Calculated properties

Within rev-vdW-DF2, BH2N(C(CH3)(NCH3))(CH3) on a (111)-oriented Ir surface (remark: this method missed its lab check on binding energies; a bond is so stretched that an adsorbate may be little more than its pieces; some starts fell apart, so it may be short-lived) is found to have a ΔG_ads (harmonic approximation, 200 °C, 10 Pa) of -1.31 eV, a ΔG_ads (harmonic approximation, 300 °C, 10 Pa) of -0.96 eV and a ΔG_ads (harmonic approximation, 400 °C, 10 Pa) of -0.63 eV.

Within PBEsol on r²SCAN geometries, vacancy-assisted Co migration in ZrN (Fm-3m, #225) (on Zr's site, paired with a vacancy of Zr) (remark: not checked against measurements) is found to have a binding energy of the solute–vacancy pair (positive values mean binding) of 0.12 eV.

Within r²SCAN molecular dynamics, the Si PKA in Si (Fd-3m, #227) (bonded to 4 Si, 144-atom cell at 0 K, kicked along [1 0.28 0.54], 26° from pointing at a bonded neighbour, on a line that passes 1.0 Å from the Si atom 2.1 Å ahead, one trajectory after a recoil of 20.6 eV) is found to have a time of maximum potential energy of 102.9 fs, a PKA displacement at the potential energy maximum of 2.83 Å and a minimum Si–Si distance reached in the cell of 1.65 Å.

Within r²SCAN+rVV10 on rescaled rev-vdW-DF2 geometries, Ru in place of one Co atom in the top plane of the Co/Si-terminated CoSi2(110) surface (remark: the same calculation in rev-vdW-DF2 missed its lab check on pure metals) is found to have an energy to replace one cobalt atom with ruthenium, using solid ruthenium and ferromagnetic solid cobalt as reservoirs of -0.28 eV and an energy of the impurity at this site relative to the same kind of site 3.8 Å deep (negative means more stable here) of -0.99 eV.

An ordered monolayer of the phosphonic acid C12H27O3P (R-PO(OH)2 → RPO3H* + ½ H2, R = dodecyl) on Ag(111) (clean surface) (3.97 molecules per nm², 2 per cell) was studied in r²SCAN+rVV10 on rev-vdW-DF2 geometries (remark: not checked against measurements), where its reaction energy per molecule relative to the uncoated surface and gas-phase molecules (negative = favorable) equals -2.31 eV and its Φ_bare equals 4.56 eV.

Within rev-vdW-DF2, a single Cu adatom on α-cristobalite SiO2(101) with 4.9 single silanols per nm² (unreacted with the surface) (remark: the same calculation in r2SCAN+rVV10 missed its lab check) is found to have an energy required to remove the adatom from the surface to vacuum as a free atom of 0.46 eV.

Within B2GP-PLYP-D3(BJ)//ωB97X-D3(BJ), the gas-phase dissociative ionization e⁻ + BBr3(OMe2) → BBr2(OMe2) + Br⁺ + 2 e⁻ (remark: not checked against measurements) is found to have a thermochemical threshold at 0 K of 15.70 eV.

Within LAK on r²SCAN geometries, an O atom (bonded to 1 In and 2 Zn; to 1 In and 3 Zn without the defect; 3.83 Å from the defect) at interstitial H (charge +1; as a hydroxyl; nearest metals In at 2.3 Å, Zn at 2.5 Å, In at 2.6 Å, Zn at 3.0 Å and In at 3.1 Å) in amorphous In-Ga-Zn-O (In:Ga:Zn = 2:1:3) (remark: such values missed their lab check; a learned potential made the glass) is found to have a ¹⁷O NMR quadrupolar coupling parameter C_Q of 3.94 MHz.